| compound | space group | system | measured | method | calculated electronic band gap [eV] |
|---|---|---|---|---|---|
| (0 0 1) AlAu2 surface | Pnma | 8.9 Å film | bulk AlAu2 (phase not stated): band gap = 0 eV (metallic, no gap) | HSE06 | 0.00 |
| Hg4Zn4TeSSe6 | Pm | - | - | HSE06 | 0.38 |
| Pb3STeSe | C2 | - | - | evGW0@r2SCAN | 0.64 |
| (0 0 1) RbSbS2 surface | P-1 | 11.5 Å film | - | PBEsol | 1.67 |
| Sn5Co2Lu4 | C2/m | - | - | SCAN+rVV10 | 0.00 |
| Au8Pd | - | film, in (110) orientation,, about 12 Å thick ({100} on the underlying cubic axes), with Cu for the outermost Au | - | r²SCAN | 0.00 |
| (1 1 0) Sn4NiLa2 surface | Amm2 | 6.4 Å film | - | HSE06 | 0.00 |
| (1 0 0) Ni2CoTa surface | I-4m2 | 3.6 Å film | - | HSE06 | 0.00 |
| HgLi2HF6 | C2/m | - | - | HSE03+SOC | 0.00 |
| AlRu2Nb2 | C2/m | - | - | r²SCAN | 0.00 |
| Pd6Y2Si | R-3m | - | - | AM05 | 0.00 |
| (1 1 0) Mo2V9 surface | C2/m | 7.9 Å film | - | rev-vdW-DF2 | 0.00 |